Computed values

crystal, space group, case, experiment, method, remark, result
ScAl3N4, Amm2, Amm2 order, -, DFT (PBEsol), -, strong-absorption onset (α = 10 μm⁻¹) 3.959 eV; reflectance at 589 nm 18.30 %; index of refraction n for 589 nm light 2.495; extinction coefficient κ (λ = 589 nm) 0.000; index of refraction n for 193 nm light 2.318; extinction coefficient κ (λ = 193 nm) 1.475
ordered MgTiIrIn₀.₅Al₀.₅, "P4̄m2, tetragonal", "(001) biaxial strain, ε = +1%", -, hybrid DFT (HSE06), -, strong-absorption onset (α = 10 μm⁻¹) 1.946 eV; reflectance at 589 nm 50.23 %; index of refraction n for 589 nm light 5.674; extinction coefficient κ (λ = 589 nm) 1.029; index of refraction n for 193 nm light 1.919; extinction coefficient κ (λ = 193 nm) 2.790
KAgC₂, "P4₂/mmc, tetragonal", -, -, hybrid DFT (HSE06), -, strong-absorption onset (α = 10 μm⁻¹) 4.226 eV; reflectance at 589 nm 8.061 %; index of refraction n for 589 nm light 1.793; extinction coefficient κ (λ = 589 nm) 0.000; index of refraction n for 193 nm light 1.385; extinction coefficient κ (λ = 193 nm) 0.590
MgHf₂O₅, "Cmcm, orthorhombic", -, -, hybrid DFT (HSE06), -, strong-absorption onset (α = 10 μm⁻¹) 7.121 eV; reflectance at 589 nm 8.908 %; index of refraction n for 589 nm light 1.851; extinction coefficient κ (λ = 589 nm) 0.000; index of refraction n for 193 nm light 2.252; extinction coefficient κ (λ = 193 nm) 0.000
Pb5STe4, R-3m, -, -, mTASK, -, strong-absorption onset (α = 10 μm⁻¹) 2.147 eV; reflectance at 589 nm 47.28 %; index of refraction n for 589 nm light 5.376; extinction coefficient κ (λ = 589 nm) 0.367; index of refraction n for 193 nm light 0.630; extinction coefficient κ (λ = 193 nm) 1.416
bismuth selenochloride, "P2₁/m, monoclinic", -, -, MVS, -, strong-absorption onset (α = 10 μm⁻¹) 3.310 eV; reflectance at 589 nm 22.04 %; index of refraction n for 589 nm light 2.769; extinction coefficient κ (λ = 589 nm) 0.000; index of refraction n for 193 nm light 1.207; extinction coefficient κ (λ = 193 nm) 2.465
Zr₂PtS₆, "P3̄1m, trigonal", "(0001) biaxial strain, ε = +2%", -, rev-vdW-DF2, -, strong-absorption onset (α = 10 μm⁻¹) 1.454 eV; reflectance at 589 nm 39.17 %; index of refraction n for 589 nm light 3.379; extinction coefficient κ (λ = 589 nm) 1.745; index of refraction n for 193 nm light 1.846; extinction coefficient κ (λ = 193 nm) 1.627
Pb₃In₂O₆, "I4/mmm, tetragonal", -, -, r²SCAN+rVV10, -, strong-absorption onset (α = 10 μm⁻¹) 2.606 eV; reflectance at 589 nm 23.11 %; index of refraction n for 589 nm light 2.842; extinction coefficient κ (λ = 589 nm) 0.154; index of refraction n for 193 nm light 2.252; extinction coefficient κ (λ = 193 nm) 1.667
NaAlS₂, "R3m, rhombohedral", using the AgAlS₂ cell parameters, -, r²SCAN50, -, strong-absorption onset (α = 10 μm⁻¹) 7.199 eV; reflectance at 589 nm 11.10 %; index of refraction n for 589 nm light 1.999; extinction coefficient κ (λ = 589 nm) 0.000; index of refraction n for 193 nm light 2.452; extinction coefficient κ (λ = 193 nm) 0.000
ordered Mg₀.₂₅Cd₀.₅Hg₀.₂₅S, "I4̄2m, tetragonal", "[100] axis strained by +1.6%, remaining dimensions unchanged", -, PBE0-1/3, -, strong-absorption onset (α = 10 μm⁻¹) 3.947 eV; reflectance at 589 nm 14.25 %; index of refraction n for 589 nm light 2.212; extinction coefficient κ (λ = 589 nm) 0.000; index of refraction n for 193 nm light 2.356; extinction coefficient κ (λ = 193 nm) 0.695
LuCuO₃, "Pbcm, orthorhombic", -, -, DFT (r2SCAN), -, strong-absorption onset (α = 10 μm⁻¹) 1.545 eV; reflectance at 589 nm 36.67 %; index of refraction n for 589 nm light 2.712; extinction coefficient κ (λ = 589 nm) 1.830; index of refraction n for 193 nm light 1.949; extinction coefficient κ (λ = 193 nm) 0.454
lutetium sulfide, "R3̄m, rhombohedral", -, -, rev-vdW-DF2, -, strong-absorption onset (α = 10 μm⁻¹) 2.817 eV; reflectance at 589 nm 24.26 %; index of refraction n for 589 nm light 2.941; extinction coefficient κ (λ = 589 nm) 0.000; index of refraction n for 193 nm light 2.121; extinction coefficient κ (λ = 193 nm) 1.788
Li₄CdN₂, "C2/m, monoclinic", "(0001) biaxial strain, ε = +1.2%", -, hybrid DFT (HSE06), -, strong-absorption onset (α = 10 μm⁻¹) 2.877 eV; reflectance at 589 nm 21.01 %; index of refraction n for 589 nm light 2.692; index of refraction n for 193 nm light 1.664; extinction coefficient κ (λ = 193 nm) 1.465
ordered Li₃Sr₂Ta₀.₅Nb₀.₅N₄, "C2, monoclinic", -, -, LC-ωPBE, -, strong-absorption onset (α = 10 μm⁻¹) 9.319 eV; reflectance at 589 nm 9.692 %; index of refraction n for 589 nm light 1.904; extinction coefficient κ (λ = 589 nm) 0.000; index of refraction n for 193 nm light 2.110; extinction coefficient κ (λ = 193 nm) 0.000
ordered In₀.₂₅Ga₀.₇₅As₀.₂₅Sb₀.₇₅, "Amm2, orthorhombic", using the InAl₃AsSb₃ cell parameters, -, hybrid DFT (HSE06), -, strong-absorption onset (α = 10 μm⁻¹) 1.774 eV; reflectance at 589 nm 41.49 %; index of refraction n for 589 nm light 4.306; index of refraction n for 193 nm light 1.046; extinction coefficient κ (λ = 193 nm) 2.590
high-pressure clinoenstatite (MgSiO3), C2/c, +2% biaxial strain in the (100) plane, -, DD-RSH-CAM, doubtful, strong-absorption onset (α = 10 μm⁻¹) 10.14 eV
Pd₂PtCd₂O₈, "C2/m, monoclinic", -, -, DFT (PBEsol), -, strong-absorption onset (α = 10 μm⁻¹) 1.619 eV; reflectance at 589 nm 29.88 %; index of refraction n for 589 nm light 3.139; extinction coefficient κ (λ = 589 nm) 0.881; index of refraction n for 193 nm light 0.920; extinction coefficient κ (λ = 193 nm) 1.460
chalcopyrite AgAlSe2, I-42d, +1.6% uniaxial strain along [110], "unstrained AgAlSe2 (chalcopyrite, I-42d): refractive index = 2.47", hybrid DFT (HSE06), -, strong-absorption onset (α = 10 μm⁻¹) 3.893 eV; reflectance at 589 nm 18.36 %; index of refraction n for 589 nm light 2.500; extinction coefficient κ (λ = 589 nm) 0.001; index of refraction n for 193 nm light 2.419; extinction coefficient κ (λ = 193 nm) 1.603
monoclinic yttrium oxide, -, pressure: 5 GPa, "Y2O3 (B-type, C2/m) at ambient pressure: refractive index = 1.97 (at 589 nm, only one index listed)", DFT (PBEsol), -, strong-absorption onset (α = 10 μm⁻¹) 4.967 eV; reflectance at 589 nm 13.94 %; index of refraction n for 589 nm light 2.192; extinction coefficient κ (λ = 589 nm) 0.000; index of refraction n for 193 nm light 2.868; extinction coefficient κ (λ = 193 nm) 0.897
RhSnTe, "P2₁/c, monoclinic", -, -, DFT (PBEsol), -, strong-absorption onset (α = 10 μm⁻¹) 0.862 eV; reflectance at 589 nm 52.85 %; index of refraction n for 589 nm light 4.597; extinction coefficient κ (λ = 589 nm) 2.770; index of refraction n for 193 nm light 1.223; extinction coefficient κ (λ = 193 nm) 2.268
GeSe2, P41212, -, "GeSe2 (phase not stated): refractive index = 2.65 (at 589 nm, least principal value)", SCAN, -, strong-absorption onset (α = 10 μm⁻¹) 2.106 eV; reflectance at 589 nm 34.88 %; index of refraction n for 589 nm light 3.826; extinction coefficient κ (λ = 589 nm) 0.461; index of refraction n for 193 nm light 1.949; extinction coefficient κ (λ = 193 nm) 1.834
P4Se2S3, C2/c, -, -, r²SCAN+D3(BJ), -, strong-absorption onset (α = 10 μm⁻¹) 1.637 eV; reflectance at 589 nm 31.66 %; index of refraction n for 589 nm light 3.367; index of refraction n for 193 nm light 2.105; extinction coefficient κ (λ = 193 nm) 1.520
RbBrI₆, "C2/m, monoclinic", using the CsBrI₆ cell parameters, -, hybrid DFT (HSE06), -, strong-absorption onset (α = 10 μm⁻¹) 2.418 eV; reflectance at 589 nm 25.13 %; index of refraction n for 589 nm light 3.010; index of refraction n for 193 nm light 2.228; extinction coefficient κ (λ = 193 nm) 0.236
PbS₃, "P2₁/m, monoclinic", pressure: 1.5 GPa, -, GW (G₀W₀@HSE06), doubtful, strong-absorption onset (α = 10 μm⁻¹) 1.538 eV; reflectance at 589 nm 41.79 %; index of refraction n for 589 nm light 3.960; extinction coefficient κ (λ = 589 nm) 1.615; index of refraction n for 193 nm light 1.773; extinction coefficient κ (λ = 193 nm) 1.812
tetragonal perovskite strontium stannate, -, pressure: 1.5 GPa, -, DFT (r2SCAN), -, strong-absorption onset (α = 10 μm⁻¹) 4.240 eV; reflectance at 589 nm 11.24 %; index of refraction n for 589 nm light 2.009; extinction coefficient κ (λ = 589 nm) 0.000; index of refraction n for 193 nm light 2.291; extinction coefficient κ (λ = 193 nm) 0.322
Zn3InAlSe6, R3, -1.5% biaxial strain in the (0001) plane, -, DFT (PBEsol), -, strong-absorption onset (α = 10 μm⁻¹) 2.805 eV; reflectance at 589 nm 26.63 %; index of refraction n for 589 nm light 3.122; extinction coefficient κ (λ = 589 nm) 0.170; index of refraction n for 193 nm light 1.980; extinction coefficient κ (λ = 193 nm) 2.345
InZnI₃, "C2/m, monoclinic", -, -, DFT (LDA), -, strong-absorption onset (α = 10 μm⁻¹) 2.726 eV; reflectance at 589 nm 25.21 %; index of refraction n for 589 nm light 3.017; extinction coefficient κ (λ = 589 nm) 0.000; index of refraction n for 193 nm light 1.611; extinction coefficient κ (λ = 193 nm) 1.607
alpha-germanium monosulfide, -, applied [010]–[001] shear of +3.6%, unstrained GeS (Pnma): refractive index = 3.267 (at 589 nm), DFT (LDA), -, strong-absorption onset (α = 10 μm⁻¹) 1.822 eV; reflectance at 589 nm 43.93 %; index of refraction n for 589 nm light 4.636; index of refraction n for 193 nm light 1.236; extinction coefficient κ (λ = 193 nm) 2.473
Li₂CuSbS₄, "Pc, monoclinic", "(001) biaxial strain, ε = +2%", -, DFT (r2SCAN), -, strong-absorption onset (α = 10 μm⁻¹) 1.663 eV; reflectance at 589 nm 21.93 %; index of refraction n for 589 nm light 2.215; extinction coefficient κ (λ = 589 nm) 1.007; index of refraction n for 193 nm light 2.226; extinction coefficient κ (λ = 193 nm) 1.834
LuAP, "R3m, rhombohedral", using the BiAlO₃ cell parameters, "unstrained LuAlO3 (Pnma): refractive index = 1.94 (298 K, Ce-activated)", DFT (PBEsol), -, strong-absorption onset (α = 10 μm⁻¹) 5.016 eV; reflectance at 589 nm 13.73 %; index of refraction n for 589 nm light 2.177; extinction coefficient κ (λ = 589 nm) 0.000; index of refraction n for 193 nm light 2.673; extinction coefficient κ (λ = 193 nm) 1.316
Bi₂SeO₆, "Cmce, orthorhombic", -, -, DFT (r2SCAN), -, strong-absorption onset (α = 10 μm⁻¹) 2.075 eV; reflectance at 589 nm 24.28 %; index of refraction n for 589 nm light 2.842; extinction coefficient κ (λ = 589 nm) 0.502; index of refraction n for 193 nm light 2.679; extinction coefficient κ (λ = 193 nm) 1.254
tin monoxide, "Pca2₁, orthorhombic", uniaxial [100] strain of +1.5%, unstrained SnO (P4/nmm): refractive index = 2.78 (at 589 nm), hybrid DFT (HSE06), -, strong-absorption onset (α = 10 μm⁻¹) 3.346 eV; reflectance at 589 nm 20.54 %; index of refraction n for 589 nm light 2.658; extinction coefficient κ (λ = 589 nm) 0.000; index of refraction n for 193 nm light 1.559; extinction coefficient κ (λ = 193 nm) 1.345